| formula | symmetry | case | functional | remark | result |
|---|---|---|---|---|---|
| theta-alumina | No. 12 | N-vacancy pair (N<sub>O</sub>–V<sub>Al</sub>), charge 0, spin 1, on the Al site with 4 O at a mean 1.77 Å and the O site with 3 Al at a mean 1.83 Å, about Cs symmetry, nucleus: O with 4 Al at 1.84 to 1.99 Å, 2.55 Å from the atom with the most spin, mean of 2 alike | HSE06 hybrid DFT | - | isotropic ¹⁷O hyperfine coupling a -4.43 MHz; axial ¹⁷O hyperfine coupling b (A∥ = a + 2b) -1.89 MHz; quadrupole coupling eQVzz/h of ¹⁷O -1.01 MHz; field-gradient asymmetry η 0.20; net spin on the atom (in its Voronoi cell) 0.020 electrons; net s spin on the atom (in its PAW sphere) 0.001 electrons |
| zircon (ZrSiO<sub>4</sub>) | - | F-H pair (F<sub>O</sub>–H<sub>i</sub>), charge +1, spin 1/2, about C1 symmetry, nucleus: O with 1 Si at 1.61 Å and 2 Zr at 2.20 to 2.23 Å, 2.2 Å from the atom with the most spin | r²SCAN on HSE06 geometries | this charge is never the stable one; in a test radical the isotropic part was over 25% off the all-electron value | isotropic ¹⁷O hyperfine coupling a -1.64 MHz; axial ¹⁷O hyperfine coupling b (A∥ = a + 2b) -1.94 MHz |
| tetragonal rutile tin dioxide | - | substitutional vanadium impurity at the Sn site, charge 0, spin 1/2, about D2h symmetry, nucleus: O with 1 V at 1.97 Å and 2 Sn at 2.08 Å, 1.97 Å from the atom with the most spin, mean of 4 alike | HSE06 hybrid DFT | - | isotropic ¹⁷O hyperfine coupling a 5.39 MHz; axial ¹⁷O hyperfine coupling b (A∥ = a + 2b) -2.30 MHz; quadrupole coupling eQVzz/h of ¹⁷O 4.87 MHz; field-gradient asymmetry η 0.24; net spin on the atom (in its Voronoi cell) -0.001 electrons; net s spin on the atom (in its PAW sphere) -0.001 electrons |
| monoclinic HfO2 | P21/c | Nb on Hf's site next to a vacancy of O, charge -1, spin 1, on the O site with 4 Hf at a mean 2.20 Å, about C1 symmetry, nucleus: O with 3 Hf at 2.14 to 2.17 Å and 1 Nb at 2.24 Å, 2.24 Å from the atom with the most spin | r²SCAN on HSE06 geometries | in a test radical the isotropic part was over 25% off the all-electron value | isotropic ¹⁷O hyperfine coupling a -2.14 MHz; axial ¹⁷O hyperfine coupling b (A∥ = a + 2b) 1.78 MHz |
| α-quartz silica | - | Ge-Na pair (Ge<sub>Si</sub>–Na<sub>i</sub>), charge 0, spin 1/2, about C1 symmetry, nucleus: O with 1 Si at 1.59 Å and 1 Ge at 1.82 Å, 1.82 Å from the atom with the most spin | HSE06 hybrid DFT | this charge is never the stable one | isotropic ¹⁷O hyperfine coupling a -127 MHz; axial ¹⁷O hyperfine coupling b (A∥ = a + 2b) -27.5 MHz; net spin on the atom (in its Voronoi cell) 0.167 electrons; net s spin on the atom (in its PAW sphere) 0.015 electrons; net p spin on the atom (in its PAW sphere) 0.132 electrons |
| bixbyite indium oxide | - | Hf-F pair (Hf<sub>In</sub>–F<sub>i</sub>), charge +1, spin 1/2, on the In site with 6 O at a mean 2.19 Å, about C1 symmetry, nucleus: O with 1 Hf at 2.15 Å and 3 In at 2.19 to 2.22 Å, 2.58 Å from the atom with the most spin | r²SCAN on HSE06 geometries | a lower, rearranged state exists; in a test radical the isotropic part was over 25% off the all-electron value | isotropic ¹⁷O hyperfine coupling a -7.66 MHz; axial ¹⁷O hyperfine coupling b (A∥ = a + 2b) -8.76 MHz |
| zincite (zinc oxide) | - | substitutional Cr impurity at the Zn site, charge +1, spin 3/2, about Cs symmetry, nucleus: O with 1 Cr at 1.88 Å and 3 Zn at 2.03 to 2.05 Å, 1.88 Å from the atom with the most spin | DD-PBE0 on HSE06 geometries | - | isotropic ¹⁷O hyperfine coupling a 1.73 MHz; axial ¹⁷O hyperfine coupling b (A∥ = a + 2b) 3.09 MHz; quadrupole coupling eQVzz/h of ¹⁷O -1.49 MHz; net spin on the atom (in its Voronoi cell) 0.035 electrons |
| baddeleyite (zirconia) | - | substitutional La impurity at the Zr site, charge +2, spin 3/2, about C1 symmetry, nucleus: O with 1 O at 2.10 Å and 4 Zr at 2.22 to 2.45 Å, 8.09 Å from the atom with the most spin | HSE06 hybrid DFT | a lower, rearranged state exists | isotropic ¹⁷O hyperfine coupling a -24.3 MHz; axial ¹⁷O hyperfine coupling b (A∥ = a + 2b) -24.6 MHz; quadrupole coupling eQVzz/h of ¹⁷O -7.34 MHz; field-gradient asymmetry η 0.04; net spin on the atom (in its Voronoi cell) 0.458 electrons; net s spin on the atom (in its PAW sphere) 0.012 electrons |
| anatase (titanium dioxide) | - | Y-Y pair (Y<sub>Ti</sub>–Y<sub>Ti</sub>), charge -1, spin 1/2, about C1 symmetry, nucleus: O with 2 Ti at 2.05 to 2.25 Å and 1 Y at 2.37 Å, with the most spin | PBEsol on HSE06 geometries | - | isotropic ¹⁷O hyperfine coupling a -26.9 MHz; axial ¹⁷O hyperfine coupling b (A∥ = a + 2b) -107 MHz; quadrupole coupling eQVzz/h of ¹⁷O -11.7 MHz; net spin on the atom (in its Voronoi cell) 0.747 electrons |
| ordered Hf<sub>0.5</sub>Zr<sub>0.5</sub>O<sub>2</sub> | No. 7 | Al-Ti pair (Al<sub>Zr</sub>–Ti<sub>Hf</sub>), polar orthorhombic phase, Hf and Zr in alternate (001) planes, charge 0, spin 1/2, about C1 symmetry, nucleus: O with 1 Ti at 1.96 Å and 2 Zr at 2.03 to 2.28 Å, 2.7 Å from the atom with the most spin | HSE06 hybrid DFT | a lower, rearranged state exists | isotropic ¹⁷O hyperfine coupling a -7.55 MHz; axial ¹⁷O hyperfine coupling b (A∥ = a + 2b) -7.40 MHz; quadrupole coupling eQVzz/h of ¹⁷O 2.03 MHz; field-gradient asymmetry η 0.59; net spin on the atom (in its Voronoi cell) 0.041 electrons; net s spin on the atom (in its PAW sphere) 0.001 electrons |
| hexagonal lanthanum oxide | - | Ge-Ge pair (Ge<sub>La</sub>–Ge<sub>La</sub>), charge +1, spin 1/2, about C1 symmetry, nucleus: O with 1 Ge at 1.87 Å and 5 La at 2.76 to 3.03 Å, 1.87 Å from the atom with the most spin | r²SCAN on HSE06 geometries | this charge is never the stable one; in a test radical the isotropic part was over 25% off the all-electron value | isotropic ¹⁷O hyperfine coupling a -53.5 MHz; axial ¹⁷O hyperfine coupling b (A∥ = a + 2b) -22.3 MHz |
| rutile GeO2 | P42/mnm | Sc on Ge's site, charge 0, spin 1/2, about Cs symmetry, nucleus: O with 3 Ge at 1.87 to 1.92 Å, 2.55 Å from the atom with the most spin, mean of 2 alike | r²SCAN on HSE06 geometries | in a test radical the isotropic part was over 25% off the all-electron value | isotropic ¹⁷O hyperfine coupling a -4.41 MHz; axial ¹⁷O hyperfine coupling b (A∥ = a + 2b) -7.37 MHz |
| β-gallium oxide | - | Fe-Mg pair (Fe<sub>Ga</sub>–Mg<sub>Ga</sub>), charge -1, spin 5/2, on the Ga site with 6 O at a mean 2.00 Å and the Ga site with 6 O at a mean 2.00 Å, about C1 symmetry, nucleus: O with 3 Ga at 1.85 to 2.09 Å and 1 Fe at 2.07 Å, 2.07 Å from the atom with the most spin | DD-PBE0 on HSE06 geometries | - | isotropic ¹⁷O hyperfine coupling a -9.87 MHz; axial ¹⁷O hyperfine coupling b (A∥ = a + 2b) -2.89 MHz; quadrupole coupling eQVzz/h of ¹⁷O -2.82 MHz; net spin on the atom (in its Voronoi cell) 0.081 electrons |